Computed values

| Compound | Case | Theory | Remark | Result |
|---|---|---|---|---|
| adlayer of NH on Al/Cu-terminated η2-CuAl(001) (axes b < c < a) | 1.23 nm² surface supercell | r²SCAN+rVV10//rev-vdW-DF2 | not checked against measurements; the surface itself rearranges | adlayer formation energy per adsorbate at 8.1/nm², with gaseous NH3 and H2 as reference states -0.72 eV; adlayer formation energy per adsorbate at 9.7/nm², with gaseous NH3 and H2 as reference states -0.69 eV |
| an adlayer of Cp on Al-terminated Ni2Al3(10-11) | 1.21 nm² cell | RPBE//rev-vdW-DF2 | not checked against measurements; a forced packing, past saturation | adlayer formation energy per adsorbate at 5.8/nm², with gaseous CH4 and H2 as reference states 7.74 eV |
| adlayer of CHC on the Al-terminated (110) facet of ZrAl3 in the D0₂₃ structure | 1.47 nm² surface supercell | rev-vdW-DF2 | not checked against measurements; the surface itself rearranges; lies above a mixture of thinner and denser layers in rev-vdW-DF2 | adlayer formation energy per adsorbate at 10.9/nm², with gaseous CH4 and H2 as reference states 3.42 eV |
| an adlayer of acac on Ir(100) | 1.86 nm² cell, acac: acetylacetonate | optB88-vdW//rev-vdW-DF2 | not checked against measurements | ΔEf per adsorbate at θ = 0.5 nm⁻² (ref. CH4(g), H2O(g), H2(g)) 3.51 eV; ΔEf per adsorbate at θ = 1.1 nm⁻² (ref. CH4(g), H2O(g), H2(g)) 3.44 eV; ΔEf per adsorbate at θ = 1.6 nm⁻² (ref. CH4(g), H2O(g), H2(g)) 3.44 eV; ΔEf per adsorbate at θ = 2.1 nm⁻² (ref. CH4(g), H2O(g), H2(g)) 3.55 eV; ΔEf per adsorbate at θ = 2.7 nm⁻² (ref. CH4(g), H2O(g), H2(g)) 3.59 eV; ΔEf per adsorbate at θ = 3.2 nm⁻² (ref. CH4(g), H2O(g), H2(g)) 3.99 eV |
| SiCl* on Rh(100) | 1.16 nm² surface supercell | RPBE//rev-vdW-DF2 | - | ΔEf per adsorbate at θ = 0.9 nm⁻² (ref. SiH4(g), HCl(g), H2(g)) -2.99 eV; ΔEf per adsorbate at θ = 6.9 nm⁻² (ref. SiH4(g), HCl(g), H2(g)) -2.99 eV; ΔEf per adsorbate at θ = 7.7 nm⁻² (ref. SiH4(g), HCl(g), H2(g)) -2.80 eV; ΔEf per adsorbate at θ = 8.6 nm⁻² (ref. SiH4(g), HCl(g), H2(g)) -2.63 eV; ΔEf per adsorbate at θ = 10.3 nm⁻² (ref. SiH4(g), HCl(g), H2(g)) -2.26 eV |
| an adlayer of NiCp on Al-terminated NiAl(100) | 1.49 nm² cell | optB88-vdW//rev-vdW-DF2 | not checked against measurements | adsorbate formation energy averaged over the layer, 4.7 nm⁻², with chemical potentials set by Ni(s), CH4(g) and H2(g) 4.63 eV |